{"formula": "O vacancy with 2 added F atoms near the amorphous HfO2/amorphous In2O3 interface", "case": "distance from interface 1 into the amorphous HfO2: 2.0 Å", "xc": "HSE06", "remark": "one site in one model; a lower structure may be missing; not checked against measurements", "F binding energy, positive when bound, referenced to 2 separate F_i 5.1 Å into a-HfO2, E_F at the VBM of a-In2O3 [eV]": 4.09, "interstitial-F binding energy (positive if bound) relative to 2 separate F_i 5.1 Å into amorphous HfO2, Fermi energy at the a-In2O3 gap center [eV]": 3.21, "binding energy of 2 F atoms relative to separate interstitials 5.1 Å into amorphous HfO2 (positive if bound), Fermi level at the amorphous In2O3 conduction-band edge [eV]": 3.21}